First-principles data

crystal	system	method	remark	result
Ga-Zn-O in the amorphous phase (Ga:Zn at. ratio 1:5)	O atom (bonded to 4 Zn; 2.85 Å from the defect) at interstitial H (charge -1; as a hydroxyl; nearest metals Zn at 2.4 Å, Zn at 2.6 Å, Zn at 2.7 Å, Zn at 2.7 Å and Zn at 2.7 Å)	r2SCAN meta-GGA	such values missed their lab check; a learned potential made the glass; metals trap two of the electrons, and in HSE06 such forms are almost never as stable as charge +1; includes a lasting rearrangement of the glass	C_Q (e²qQ/h) of ¹⁷O -1.81 MHz; quadrupolar asymmetry parameter η<sub>Q</sub> 0.52
gaseous Ni(CH3C(O)O)Cp	-	ωB97M-V//ωB97X-D3(BJ)	the singlet is spin-contaminated, so the true gap may be twice this	E<sub>S</sub> − E<sub>T</sub> 27.5 kJ/mol
Si–O bond cleavage in SiF<sub>3</sub>-OSi(OH)<sub>3</sub> (a cluster model of SiO<sub>2</sub>) by HF<sub>2</sub>⁻ in aqueous solution	6 further explicit waters, etchant at 1 mol/L, an alternative to the lowest path found, associative path	PBE0-D3(BJ)/SMD//B3LYP-D4	this method missed its lab check; rough, as a constrained structure stands in for a saddle	free energy of activation ΔG<sub>act</sub> (25 °C, max. rise from reactants or any prior minimum) 36.0 kJ/mol
atomic N adsorbed on Mo(110) precovered with 1.7 C6H6 per nm²	1.75 nm² cell	rev-vdW-DF2	-	shortest N-Mo distance (adsorbate N, surface Mo) 1.96 Å
adsorbed niobium cluster of 6 atoms on clean monoclinic HfO<sub>2</sub>(-111)	unreacted with the surface	DFT (PBEsol)	the same calculation in r2SCAN+rVV10 missed its lab check; the flat form isn't level	energy of the heaped or upright form relative to the flat-lying form -0.99 eV
In-Ga-O in the amorphous phase (In:Ga at. ratio 3:1)	In atom (with a share of the trapped electrons; neighbours O at 2.10, 2.15 and 2.21 Å; nearest metal In at 3.07 Å; 2.59 Å from the defect) at interstitial H (charge -1; as a hydroxyl; nearest metals In at 2.6 Å, In at 2.6 Å, In at 2.9 Å, In at 3.2 Å and In at 3.5 Å)	r2SCAN meta-GGA	not checked against measurements; a learned potential made the glass; metals trap two of the electrons, and in HSE06 such forms are almost never as stable as charge +1; without the cell's charged background, about 0.2 eV higher per unit of positive charge; with the core hole its sign may differ	In 1s binding energy shift without final-state effects, relative to the In average in the defect-free film 0.74 eV; initial-state chemical shift of the In 1s XPS binding energy from the same atom's defect-free value 0.69 eV
transition structure for formation of MoH<sub>2</sub>Cl<sub>3</sub> and SiH<sub>3</sub>Cl via gas-phase ligand exchange of MoHCl<sub>4</sub> with SiH<sub>4</sub>	doublet path	ωB97X-V	-	abs(ν<sub>imag</sub>) 160 cm^-1; length of the additional Mo-Si bond between the two reactants 2.98 Å; Mayer bond order (MBO) of the additional Mo–Si bond linking the reactants 0.29; length of the additional Cl-Si bond between the two reactants 2.82 Å; Mayer bond order (MBO) of the additional Cl–Si bond linking the reactants 0.19; net charge of the first reactant fragment from Hirshfeld population analysis -0.05 e
gaseous BMe(OEt)	name: ethoxo(methyl)boron	binary-encounter-Bethe (BEB) theory on G0W0 levels//ωB97X-D3(BJ)	not checked against measurements	Maxwellian electron-impact ionization rate coefficient at T<sub>e</sub> = 2 eV 4.3e-16 m³/s; Maxwellian electron-impact ionization rate coefficient at T<sub>e</sub> = 3 eV 2.8e-15 m³/s; Maxwellian electron-impact ionization rate coefficient at T<sub>e</sub> = 5 eV 1.6e-14 m³/s; Maxwellian electron-impact ionization rate coefficient at T<sub>e</sub> = 10 eV 8.5e-14 m³/s